the CsCl-type RuSi(110)/6.7 F atoms per nm²/CsCl-type RuSi(110) junction (stack order bottom → top, close-packed rows ∥) was studied in LAK + Landauer transport (remark: the same calculation in r2SCAN missed its lab check on sharp joins of pure metals; an idealized interface; a lower structure may exist), where its specific resistance equals 7.21 fΩ m², its mean electron reflection probability equals 75.7 % and its Landauer conductance per area equals 0.1050 ×10¹⁵ S/m².
the TiF4* + SiH3* → TiF3* + SiH3F* step on the (111) surface of C54-phase TiSi2 with Si termination was studied in harmonic transition-state theory on rev-vdW-DF2 (remark: this method missed its lab check on barriers; only an estimate, as no saddle converged), where its log10 of the forward rate constant in s⁻¹ (200 °C, per site at unit coverages) equals 6.5, its log10 of the forward rate constant in s⁻¹ (300 °C, per site at unit coverages) equals 7.5, its log10 of the forward rate constant in s⁻¹ (400 °C, per site at unit coverages) equals 8.2 and its log10 of the backward rate constant in s⁻¹ (300 °C, per site at unit coverages) equals 5.9.
Within r2SCAN, an In atom (neighbours O at 2.08, 2.10, 2.14, 2.27 and 2.32 Å; nearest metal In at 3.23 Å; 3.03 Å from the defect) at interstitial H (charge 0; as H on metal; nearest metals Zn at 1.7 Å, In at 2.1 Å, Zn at 2.4 Å, Zn at 2.9 Å and In at 3.0 Å) in amorphous ternary oxide containing indium and zinc in a mole ratio of 1 to 1 (remark: a learned potential made the glass; the structure isn't a minimum in HSE06; this form is never the stable one in HSE06) is found to have a net s spin on the atom (in its PAW sphere) of -0.002 electrons, a net p spin on the atom (in its PAW sphere) of -0.002 electrons and a net d spin on the atom (in its PAW sphere) of 0.000 electrons.
Within rev-vdW-DF2, a 4-atom nickel nucleus on the surface of monolayer WSe2 (lowest-energy isomer identified, without surface reaction) (remark: the same calculation in r2SCAN+rVV10 missed its lab check; rests on an intact structure that is metastable against reacting with the surface) is found to have a binding energy per atom against isolated adatoms (positive if bound) of 0.16 eV, an energy to detach one atom as an isolated adatom of 0.28 eV, an energy per atom relative to the bulk metal of 1.93 eV and an energy to split into adsorbed clusters of 2 and 2 atoms of 0.63 eV.
[CdCl(H2O)5]⁺ + Cl⁻ ⇌ [CdCl2(H2O)4] + H2O in water was studied in r2SCAN-D4/SMD//B3LYP-D4 with no outer waters (remark: the same calculation in ωB97M-V/SMD missed its lab check; the method's mean absolute error on like measurements is 8.8 log units), where its log10 of the binding constant at 25 °C equals 8.6.
Within r2SCAN, a Zr-on-Ga substitution (Zr_Ga) in β-gallium oxide (No. 12) (octahedrally coordinated Ga site, q = +1) is found to have a distance from Zr to O (the 5th to 6th nearest O) of 2.19 Å and a stretching force constant between Zr and O (the 5th to 6th nearest O) of 3.5 eV/Å².
Within rev-vdW-DF2, the reaction Ni(Me-amd)2(g) + Si2H6(g) → NiSi2(s) + HMe-amd(g) + CH3NCCH2(g) + CH2NH(g) + 3 H2(g) (HMe-amd: N,N'-dimethylacetamidine, Me-amd: N,N'-dimethylacetamidinate) (remark: this method missed its lab check, putting depositions too far uphill) is found to have an electronic reaction energy of 0.07 eV, a reaction free energy with each gas at 1 bar (200 °C) of -2.65 eV, a reaction free energy with each gas at 1 bar (300 °C) of -3.16 eV and a reaction free energy with each gas at 1 bar (400 °C) of -3.67 eV.
the aqueous [RuF4(OH)(H2O)]⁻ ion (geometry: octahedral, multiplicity: 3) was studied in B3LYP-D4/C-PCM with no outer waters, where its highest harmonic wavenumber equals 3796 cm-1.